Ta2MoSe2Te4 (space group P3m1); OFR2; computed band gap 0.0 eV
Fe₆IrSi (space group #166), constrained to the Fe₆IrGa lattice; r2SCAN; elastic constant C13 75.43 GPa; elastic constant C33 307.7 GPa; elastic constant C44 44.24 GPa; largest spin moment on one atom 3.015 μB; Poisson's ratio (Hill average) 0.338; longitudinal speed of sound in a polycrystal 5.010 km/s
Na₂NbS₄V (space group #187); LDA; hole mass (harmonic mean over directions) 0.855 m_e
Cd₂InNaS₄ (space group #42); B1WC; reflectance at 589 nm 16.82 %; refractive index at 589 nm 2.391; extinction coefficient at 589 nm 0.000; refractive index at 193 nm 2.572; extinction coefficient at 193 nm 1.455
Pt₅Sc (space group #191); vdW-DF-cx; formation energy -0.4 eV per atom
I₆KTa (space group #12); MGGAC; computed smallest direct gap 1.587 eV
CdSbSe2Cl (space group C2/m); PBEsol; elastic Debye temperature 195.0 K
Mn₂N₃Sr (space group #63), (010)-plane biaxial strain: -2.25%; MACE-MPA-0 (machine-learned potential); volume 13 Å³ per atom